Q: What does GGA-PBE give for MnIrSi(010) surface (space group Pnma) (film 7.7 angstroms in thickness)?
A: The magnetic moment is 1.24 μB per atom.

Task: estimate the GGA-PBE result for Fe (space group Fm3̄m) (remark: doubtful).
Answer: magnetic moment 1.05 μB per atom
In experiments on Fe (α, bcc, Im-3m), the saturation moment per atom is 2.216 μB.

Q: What does PBE+D3(BJ) give for a 2D slab of CuSiO₃ (space group Pmma) (2-layer) (remark: not the ground state)?
A: The magnetic moment is 0.20 μB per atom.

Task: estimate the GGA-PBE result for the (110) surface of Fe2PtPd (space group P4/mmm) (5.8 Å film).
Answer: magnetic moment 1.74 μB per atom

Task: estimate the DFT-LDA result for CoNi₂ (space group P3̄m1).
Answer: magnetic moment 0.93 μB per atom

Task: estimate the r2SCAN meta-GGA result for ThMn₂Ge₂(100) surface (space group I4/mmm) (film 8.0 angstroms in thickness) (remark: doubtful: the result may owe much to the strain of another method's geometry).
Answer: magnetic moment 1.10 μB per atom

Q: What does GGA-PBE give for Ba₂RuSnO₆ (space group Fm3̄m)?
A: The magnetic moment is 0.23 μB per atom.

Q: What does GGA-PBEsol give for Mn₂CoNi (space group P4/mmm)?
A: The magnetic moment is 2.16 μB per atom.

Task: estimate the GGA-PBE result for dhcp Co(101̄0) surface (film 8.6 angstroms in thickness).
Answer: magnetic moment 1.70 μB per atom

Task: estimate the r2SCAN+rVV10 result for Rh₂CoNiTi₂Al₂ (space group Cmmm) (remark: doubtful).
Answer: magnetic moment 0.19 μB per atom

Task: estimate the GGA-PBE result for a 2D slab of MnBi₂Se₂Te₂ (space group R3̄m) (1-layer).
Answer: magnetic moment 0.71 μB per atom

Task: estimate the PBE+U result for CdMnTe₂ (space group Pmn2₁) (remark: not the ground state).
Answer: magnetic moment 1.25 μB per atom

Task: estimate the GGA-PBE result for LaMn₂Si₂(101) surface (space group I4/mmm) (film 11.3 angstroms in thickness).
Answer: magnetic moment 0.90 μB per atom

Q: What does GGA-PBE give for the (11-20) surface of FeMo2 (space group P-3m1) (10.9 Å film)?
A: The magnetic moment is 0.80 μB per atom.

Task: estimate the GGA-PBEsol result for Li2MnFeV2O8 (space group C2/m).
Answer: magnetic moment 0.64 μB per atom

Q: What does GGA-PBEsol give for VWO₅ (space group Pm)?
A: The magnetic moment is 0.11 μB per atom.